Simulation summary

Within r²SCAN+rVV10, the (001) ordered Sc0.125Al0.875N surface [Cm] is found to have a γ_surf of 2.23 J m-2. Within r²SCANh, Zn4HfTi5O16 [Cm] is found to have a computed min. direct gap of 3.75 eV, a computed band gap with SOC of 3.68 eV, a theoretical density of 5.39 g/cm^3 and an energy above the convex hull of competing phases of 71 meV/atom. A (11-26)-oriented surface of titanium nitride Ti3N [R-3c] was studied in r²SCAN, where its γ_surf equals 2.40 J m-2. intermetallic Tm3Mg2Pd3 [P63/mcm] was studied in r²SCAN (remark: 4f moments left out), where its magnetic moment per atom equals 0.00 μB/atom.